Computed values

Compound  Space group  Method  Result
HfNb$_{4}$  C2/m  r²SCAN  ρ 9.734 g/cc; mean nearest-neighbour (NN) spacing 2.841 Å; a-axis length 13.96 Å; b-axis length 4.646 Å; cell length c 2.925 Å; ∠(a, c) of the conventional cell 98.37 deg
In$_{5}$As$_{4}$Sb  R3m  r²SCAN0  computed E$_{gap}$ 0.69 eV